Calculated properties

Crystal	System	Method	Remark	Result
Y in place of Ti at the interface of Ti5Si3(10-11) on Si(001)	1.69×10¹⁴ per cm²	DFT-HSE06	the contact is strongly strained; an idealized interface; the same calculation in r2SCAN failed its lab check	E_seg (relative to bulk Ti5Si3) -1.40 eV
O as an interstitial at the interface of Si on Si0.75Ge0.25(001)	1.66×10¹⁴ per cm²	DFT-HSE06	the alloy is an ordered stand-in; a nearly equal site gives another shift	E_seg (relative to bulk Si0.75Ge0.25) 0.01 eV; energy of segregation from the silicon interior to the interface -0.03 eV; energy of transfer from bulk Si0.75Ge0.25 to bulk silicon 0.05 eV; shift of ΔEv and ΔEc (Si − Si0.75Ge0.25) -0.07 eV
Ga segregated at the SiO2/Si(001) interface on the Si site, abrupt interface model	1.69×10¹⁴ per cm²	DFT-HSE06	a nearly equal site gives another shift; an idealized interface; this method failed its lab check	energy of segregation from the silicon interior to the interface -0.10 eV
S in place of Si at the interface of SiO2 on Si(001), model with a dimer	0.84×10¹⁴ per cm²	DFT-r2SCAN	another sort of site lies lower; an idealized interface; this method failed its lab check	energy of segregation from the silicon interior to the interface -0.40 eV; upward shift of the SiO2 band edges relative to silicon caused by the dopant -0.27 eV
H interstitial at the interface between Si0.75Ge0.25 and the Si(110) substrate	0.6×10¹⁴ per cm²	DFT-r2SCAN	the alloy is an ordered stand-in	energy of segregation from the silicon interior to the interface -0.01 eV; E_seg (relative to bulk Si0.75Ge0.25) -0.01 eV
Se in place of Si at the interface of TiSi(111) on Si(001)	1.12×10¹⁴ per cm²	DFT-HSE06	an idealized interface; the same calculation in r2SCAN failed its lab check	energy of segregation from the silicon interior to the interface -2.60 eV; E_seg (relative to bulk TiSi) -1.98 eV; E(impurity in TiSi) − E(impurity in Si) -0.62 eV; change in n-type Schottky barrier height (doped − undoped) 0.14 eV
Zr_Pt substitutional defect at the interface between PtSi(001) and Si(001)	0.84×10¹⁴ per cm²	DFT-HSE06	an idealized interface; the same calculation in r2SCAN failed its lab check	E_seg (relative to bulk PtSi) -1.62 eV; change in n-type Schottky barrier height (doped − undoped) -0.14 eV
B substituting for Si at the Mo(110)/4H-SiC(0001) interface	1.22×10¹⁴ per cm²	DFT-HSE06	the reference site may not be converged; a lone dopant may differ; an idealized interface; the same calculation in r2SCAN failed its lab check on Si and Ge	interface segregation energy relative to bulk 4H-SiC -1.42 eV
C substituting for As at the Pd(001)/GaAs(001) interface	1.56×10¹⁴ per cm²	DFT-HSE06	the reference site may not be converged; an idealized interface; the same calculation in r2SCAN failed its lab check on Si and Ge	E_seg (relative to bulk GaAs) -0.91 eV
As-doped Er3Si5(0001)/Si(111) interface (As on Si site)	0.65×10¹⁴ per cm²	DFT-r2SCAN	an idealized interface; this method failed its lab check	energy of segregation from the silicon interior to the interface -0.76 eV; E_seg (relative to bulk Er3Si5) 0.33 eV; change in n-type Schottky barrier height (doped − undoped) 0.01 eV
untwinned (type-A) NiSi2(111)/Si(111) heterointerface with As atoms occupying Si sites	1.95×10¹⁴ per cm²	DFT-r2SCAN	an idealized interface; this method failed its lab check	energy of segregation from the silicon interior to the interface -0.43 eV; E_seg (relative to bulk NiSi2) -0.87 eV; E(impurity in NiSi2) − E(impurity in Si) 0.44 eV
P-doped PtGe2(100)/Ge(001) interface (P on Ge site)	1.55×10¹⁴ per cm²	DFT-HSE06	the contact is strongly strained; the reference site may not be converged; a lone dopant may differ; an idealized interface; the same calculation in r2SCAN failed its lab check	energy of segregation from the germanium interior to the interface -1.17 eV; E_seg (relative to bulk PtGe2) -0.24 eV; E(impurity in PtGe2) − E(impurity in Ge) -0.94 eV
selenium replacing silicon at the interface between NiSi2(110) and Si(110)	1.59×10¹⁴ per cm²	DFT-HSE06	an idealized interface; the same calculation in r2SCAN failed its lab check	energy of segregation from the silicon interior to the interface -1.37 eV; E_seg (relative to bulk NiSi2) -1.17 eV; E(impurity in NiSi2) − E(impurity in Si) -0.21 eV; change in n-type Schottky barrier height (doped − undoped) -0.13 eV
Pt substituting for Ti at the interface between Ti3SiC2(0001) and 4H-SiC(0001)	3.05×10¹⁴ per cm²	DFT-HSE06	an idealized interface; the same calculation in r2SCAN failed its lab check on Si and Ge	E_seg (relative to bulk Ti3SiC2) 0.29 eV; change in n-type Schottky barrier height (doped − undoped) -0.49 eV
In-doped TiSi(010)/Si(110) interface (In on Si site)	0.8×10¹⁴ per cm²	DFT-r2SCAN	the contact is strongly strained; the reference site may not be converged; an idealized interface; this method failed its lab check	energy of segregation from the silicon interior to the interface -1.55 eV; E_seg (relative to bulk TiSi) -2.52 eV
Al-doped TiSi(001)/Si(111) interface (Al on Si site)	1.95×10¹⁴ per cm²	DFT-r2SCAN	a nearly equal site gives another shift; the contact is strongly strained; an idealized interface; this method failed its lab check	energy of segregation from the silicon interior to the interface -0.94 eV; E_seg (relative to bulk TiSi) -0.54 eV; E(impurity in TiSi) − E(impurity in Si) -0.39 eV
Ru in place of Ti at the interface of C49-TiSi2(010) on Si0.5Ge0.5(001)	0.81×10¹⁴ per cm²	DFT-r2SCAN	an idealized interface; this method failed its lab check	dopant energy at the interface minus that in bulk C49-TiSi2 -1.79 eV; change in n-type Schottky barrier height (doped − undoped) 0.02 eV
C-doped Y3Si5(0001)/Si(111) interface (C on Si site)	0.65×10¹⁴ per cm²	DFT-r2SCAN	another sort of site lies lower; an idealized interface; this method failed its lab check	energy of segregation from the silicon interior to the interface -0.06 eV; E_seg (relative to bulk Y3Si5) -0.63 eV; change in n-type Schottky barrier height (doped − undoped) 0.01 eV
Se substituting for Si at the C49-TiSi2(010)/Si(001) interface	1.69×10¹⁴ per cm²	DFT-HSE06	the contact is strongly strained; the reference site may not be converged; a lone dopant may differ; an idealized interface; the same calculation in r2SCAN failed its lab check	energy of segregation from the silicon interior to the interface -2.99 eV; dopant energy at the interface minus that in bulk C49-TiSi2 -2.77 eV; impurity energy difference between bulk C49-TiSi2 and bulk Si, E(C49-TiSi2) − E(Si) -0.22 eV
substitutional N on Ge or Si sites at the Si0.5Ge0.5/Si(110) interface	1.19×10¹⁴ per cm²	DFT-HSE06	another sort of site lies lower; the alloy is an ordered stand-in	energy of segregation from the silicon interior to the interface -0.10 eV; E_seg (relative to bulk Si0.5Ge0.5) 0.01 eV; E(impurity in Si0.5Ge0.5) − E(impurity in Si) -0.11 eV; band offset shift (Si0.5Ge0.5 − Si) -0.01 eV
O in place of As at the interface of Pt(001) on GaAs(001)	1.56×10¹⁴ per cm²	DFT-HSE06	the reference site may not be converged; a lone dopant may differ; an idealized interface; the same calculation in r2SCAN failed its lab check on Si and Ge	E_seg (relative to bulk GaAs) -1.63 eV
P-doped NiGe(101)/Ge(111) interface (P on Ge site)	1.79×10¹⁴ per cm²	DFT-r2SCAN	the reference site may not be converged; an idealized interface; this method failed its lab check	energy of segregation from the germanium interior to the interface -1.28 eV; E_seg (relative to bulk NiGe) -0.10 eV; E(impurity in NiGe) − E(impurity in Ge) -1.18 eV
substitutional P on the Ge site at the GeO2/Ge(111) interface	1.79×10¹⁴ per cm²	DFT-r2SCAN	an idealized interface; this method failed its lab check	energy of segregation from the germanium interior to the interface -1.25 eV
Te in place of Ge or Si at the interface of NiSi0.5Ge0.5(010) on Si0.5Ge0.5(001)	1.62×10¹⁴ per cm²	DFT-HSE06	a nearly equal site gives another shift; a lone dopant may differ; an idealized interface; the same calculation in r2SCAN failed its lab check	E_seg (relative to bulk NiSi0.5Ge0.5) -0.56 eV; partition energy E_part (in NiSi0.5Ge0.5 − in Si0.5Ge0.5) -0.63 eV; change in n-type Schottky barrier height (doped − undoped) -0.38 eV
Ga_Si substitutional defect at the C54 TiSi2(010)/Si(001) interface	0.67×10¹⁴ per cm²	DFT-r2SCAN	the contact is strongly strained; the reference site may not be converged; an idealized interface; this method failed its lab check	energy of segregation from the silicon interior to the interface -1.11 eV; dopant segregation energy, C54 TiSi2 bulk to interface -0.76 eV
Mn incorporated on Al or Ga sites at the AlN/GaN(0001) heterojunction interface	2.85×10¹⁴ per cm²	DFT-r2SCAN	a nearly equal site gives another shift	E_seg (relative to bulk GaN) -0.03 eV; E_seg (relative to bulk AlN) 0.03 eV; partition energy E_part (in AlN − in GaN) -0.06 eV; change in band lineup (AlN minus GaN) -0.17 eV
P substituting for Si at the C49-TiSi2(021)/Si(110) interface	1.19×10¹⁴ per cm²	DFT-r2SCAN	the contact is strongly strained; the reference site may not be converged; an idealized interface; this method failed its lab check	energy of segregation from the silicon interior to the interface -1.13 eV; dopant energy at the interface minus that in bulk C49-TiSi2 -0.61 eV; impurity energy difference between bulk C49-TiSi2 and bulk Si, E(C49-TiSi2) − E(Si) -0.52 eV
S in place of As at the interface of Al0.25Ga0.75As on GaAs(001)	1.56×10¹⁴ per cm²	DFT-HSE06	-	E_seg (relative to bulk GaAs) -0.08 eV; E_seg (relative to bulk Al0.25Ga0.75As) 0.00 eV; partition energy E_part (in Al0.25Ga0.75As − in GaAs) -0.08 eV
Al-doped ScSi(010)/Si(001) interface (Al on Si site)	1.69×10¹⁴ per cm²	DFT-r2SCAN	a nearly equal site gives another shift; the reference site may not be converged; a lone dopant may differ; an idealized interface; this method failed its lab check	energy of segregation from the silicon interior to the interface -1.08 eV; E_seg (relative to bulk ScSi) -0.95 eV; E(impurity in ScSi) − E(impurity in Si) -0.13 eV
Al substituting for Si at the β-Si3N4/Si(111) interface	1.95×10¹⁴ per cm²	DFT-r2SCAN	an idealized interface; this method failed its lab check	energy of segregation from the silicon interior to the interface -1.09 eV
Te-doped NiGe(101)/Ge(111) interface (Te on Ge site)	0.9×10¹⁴ per cm²	DFT-r2SCAN	the reference site may not be converged; an idealized interface; this method failed its lab check	energy of segregation from the germanium interior to the interface -2.55 eV; E_seg (relative to bulk NiGe) -1.31 eV
Pt_Ni at the NiGe(101)/Ge(111) interface	0.9×10¹⁴ per cm²	DFT-r2SCAN	an idealized interface; this method failed its lab check	E_seg (relative to bulk NiGe) -0.27 eV; change in n-type Schottky barrier height (doped − undoped) -0.01 eV